Simulation summary

Compound	Space group	Case	Theory	Remark	Isotropic HFCC of titanium-47 [MHz]	⁴⁷Ti anisotropic hyperfine coupling b (A∥ = a + 2b) [MHz]	C_Q(⁴⁷Ti) [MHz]	Spin-up minus spin-down electron count in the atom's Voronoi cell [electrons]
rutile TiO2	P42/mnm	vacancy of Ti, charge -1, spin 1/2, about C1 symmetry, nucleus: Ti with 6 O at 1.77 to 2.14 Å, 2.88 Å from the atom with the most spin	PBEsol on HSE06 geometries	this charge is never the stable one; the state is in doubt	1.79	-0.23	-34.6	0.001